* Ni2Pb3Se5 (Cmmm): BEEF-vdW average DOS within approximately ±0.2 eV of the Fermi level 0.663 states/eV per atom
* Ga2As2Se3Te3 (P2/m): r²SCAN average DOS within approximately ±0.2 eV of the Fermi level 0.270 states/eV per atom
* Ni4VSi5 (P3m1), using the VPt4Si5 cell parameters: r²SCAN average DOS within approximately ±0.2 eV of the Fermi level 0.550 states/eV per atom
* TiNiZn4Cd2 (P4/mmm): GGA-PBEsol average DOS within approximately ±0.2 eV of the Fermi level 0.410 states/eV per atom
* GaZn2AuBa (I4mm): r²SCAN average DOS within approximately ±0.2 eV of the Fermi level 0.503 states/eV per atom, arithmetic mean of the Voigt and Reuss shear moduli 15.56 GPa, Hill Young's modulus E_H 42.97 GPa, C11 107.2 GPa, C12 21.19 GPa, C13 51.61 GPa
* Co2C (Pnnm): LDA (remark: doubtful: the average over energy may be far from the value at the Fermi level itself, and can even change the other way) average DOS within approximately ±0.2 eV of the Fermi level 0.943 states/eV per atom
* SnSi8C (R3m), [11-20] axis strained by -2.4%, remaining dimensions unchanged: r²SCAN average DOS within approximately ±0.2 eV of the Fermi level 0.109 states/eV per atom, strain-induced change in total energy 5.152 meV atom⁻¹, σ (uniaxial, tension positive) -3.783 GPa
* RuMn7 (Im-3m): r²SCAN average DOS within approximately ±0.2 eV of the Fermi level 0.767 states/eV per atom, DOS spin polarization near E_F -25.60 %, largest local spin magnetic moment μ_spin 3.817 Bohr magnetons
* Ta2C (I4/mcm): rev-vdW-DF2 average DOS within approximately ±0.2 eV of the Fermi level 0.445 states/eV per atom
* tetragonal CuSrO2: v2-sregTM average DOS within approximately ±0.2 eV of the Fermi level 0.180 states/eV per atom, mean Fermi speed 6.701 10⁵ m/s
* ZnBaSi (P6_3/mmc): AM05 average DOS within approximately ±0.2 eV of the Fermi level 0.301 states/eV per atom
* PtSnNbSe6 (R3): r2SCAN+rVV10 average DOS within approximately ±0.2 eV of the Fermi level 0.397 states/eV per atom
* W8Nb (I4/mmm), (001) in-plane biaxial strain of +3%: MS2 average DOS within approximately ±0.2 eV of the Fermi level 0.415 states/eV per atom
* InBiSb2Te6 (Imm2), under +1.2% shear between [001] and [010]: GGA-PBEsol average DOS within approximately ±0.2 eV of the Fermi level 0.461 states/eV per atom, strain-induced change in total energy 0.004 meV atom⁻¹, σ_shear 0.012 GPa
* MoTiN2 (P-3m1): optB86b-vdW average DOS within approximately ±0.2 eV of the Fermi level 0.301 states/eV per atom
* HgV8 (I4/mmm): optB88-vdW average DOS within approximately ±0.2 eV of the Fermi level 1.234 states/eV per atom
* Pt7Mo (P-6m2): r²SCAN average DOS within approximately ±0.2 eV of the Fermi level 1.186 states/eV per atom, arithmetic mean of the Voigt and Reuss shear moduli 70.88 GPa, Hill Young's modulus E_H 195.9 GPa, C11 411.1 GPa, C12 215.9 GPa, C13 212.7 GPa
* Mn2P (P6_3/mmc): HSE average DOS within approximately ±0.2 eV of the Fermi level 0.400 states/eV per atom, arithmetic mean of the Voigt and Reuss shear moduli 130.8 GPa, Hill Young's modulus E_H 333.7 GPa, C11 388.2 GPa, C12 164.1 GPa, C13 158.9 GPa
* Fe2TeSeS2 (Pm): MS2 average DOS within approximately ±0.2 eV of the Fermi level 0.113 states/eV per atom
* InIr7 (Fm-3m): HSE (remark: doubtful) average DOS within approximately ±0.2 eV of the Fermi level 0.688 states/eV per atom
* Al4TlRh5 (P4/mmm), under +3.6% shear between [100] and [001]: HSE average DOS within approximately ±0.2 eV of the Fermi level 0.208 states/eV per atom, strain-induced change in total energy 3.116 meV atom⁻¹, σ_shear 1.983 GPa
* NbBSe (R-3m): MS-B86bl average DOS within approximately ±0.2 eV of the Fermi level 0.225 states/eV per atom
* Pd2BaSb2 (I4/mmm): WC average DOS within approximately ±0.2 eV of the Fermi level 0.424 states/eV per atom
* PdO2F (C2221), on the lattice of NiO2F: HSE03+SOC average DOS within approximately ±0.2 eV of the Fermi level 0.297 states/eV per atom